First-principles data

Compound; System; Method; Remark; Result
Si(100)-(2×1), with one OH and one H on each dimer, and every OH on the same side of the row; "surface Si atom (bonded to H and 2 Si, and to C of the adsorbate; 1.4 Å below the adsorbate-free surface's top heavy atom) beside reacted HCOOH (inserted into a surface Si-Si bond), coverage 0.85 per nm²"; PBEsol ΔSCF on r2SCAN+rVV10 geometries; other products may be lower; "Si 2p3/2 core-electron binding energy (CEBE) from the adsorbate-free substrate's vacuum level on a scale anchored to one measured line 104.09 eV; EB(Si 2p3/2) − EB(substrate Si 2p3/2) 0.38 eV"
surface of dried amorphous SiO₂, with exposed Si atoms under strain and 1.4 free OH per square nanometre; "Si atom (in C3H7Cl2Si; bonded to C and 2 Cl, and to O of the surface) of reacted Si(nPr)Cl3 (split into C3H7Cl2Si (on O) and Cl (on Si)), adsorbed at a surface density of 0.69 × 10¹⁴ per cm²"; r2SCAN ΔSCF on r2SCAN+rVV10 geometries; "its lab check passed, but had no case like this; one small patch, and a learned potential made the glass; the surface is metastable, as it has a lower form; other products may be lower"; "Si 2p3/2 core-electron binding energy (CEBE) from the adsorbate-free substrate's vacuum level on a scale anchored to one measured line 108.34 eV; EB(Si 2p3/2) − EB(substrate Si 2p3/2) -0.47 eV; initial-state contribution to the Si 2p3/2 core-level shift relative to the substrate peak -0.07 eV; final-state relaxation term in BE(Si 2p3/2) − BE(substrate Si 2p3/2) -0.40 eV"
β-Si₃N₄(0001) slab terminated by 6.0 NH₂ and 6.0 NH per square nanometer of surface; "Si atom (in C8H11O2Si; bonded to 2 O and C, and to N of the surface) of the adsorbed product of the step N-H* + SiPh(OMe)3 → N-SiPh(OMe)2* + MeOH, adsorbed at a surface density of 0.67 × 10¹⁴ per cm²"; HSE06 ΔSCF on r2SCAN+rVV10 geometries; "its lab check passed, but had no case like this; the product may have lower forms"; "Si 2p3/2 core-electron binding energy (CEBE) from the adsorbate-free substrate's vacuum level on a scale anchored to one measured line 105.72 eV; EB(Si 2p3/2) − EB(substrate Si 2p3/2) 1.04 eV"
bare, unpassivated NiSi(010) (space group No. 62, Pnma setting, b shortest); "surface Si atom (bonded to 4 Ni and Si, and to Mo of the adsorbate; 0.2 Å above the adsorbate-free surface's top heavy atom) beside reacted MoOCl4 (split into Cl3MoO (on Ni and Si) and Cl (on Si)), adsorbed at a surface density of 0.89 × 10¹⁴ per cm²"; r2SCAN ΔSCF on r2SCAN+rVV10 geometries; "its lab check passed, but had no case like this; the thin slab distorts; the surface is metastable, as it has a lower form; other products may be lower"; "silicon 2p3/2 electron binding energy below the Fermi level after calibration against a single experimental peak 98.73 eV; EB(Si 2p3/2) − EB(substrate Si 2p3/2) -0.84 eV; initial-state contribution to the Si 2p3/2 core-level shift relative to the substrate peak -0.80 eV; final-state relaxation term in BE(Si 2p3/2) − BE(substrate Si 2p3/2) -0.04 eV"